First-principles data

Within HSE06, a Mn substitutional on Hf (Mn_Hf) in hafnium zirconium oxide (HfZrO₄) (Pc) (polar orthorhombic phase, Hf and Zr in alternate (001) planes, charge -2, spin 5/2, about C1 symmetry, nucleus: Mn with 6 O at 2.09 to 2.34 Å, part of the defect and with the most spin) (remark: transition-metal guests' couplings missed their lab check; the orbital term is left out, and may be large) is found to have an isotropic hyperfine constant a of ⁵⁵Mn of -162 MHz and a ⁵⁵Mn anisotropic hyperfine coupling b (A∥ = a + 2b) of 0.94 MHz.
Within DD-PBE0 on HSE06 geometries, the Cd-Mn pair (Cd_Ga–Mn_Ga) in wurtzite GaN (charge +1, spin 1, about Cs symmetry, nucleus: Mn with 4 N at 1.74 to 1.83 Å, part of the defect and with the most spin) (remark: transition-metal guests' couplings missed their lab check; the orbital term is left out, and may be large) is found to have an isotropic hyperfine constant a of ⁵⁵Mn of -76.9 MHz and a ⁵⁵Mn anisotropic hyperfine coupling b (A∥ = a + 2b) of -14.6 MHz.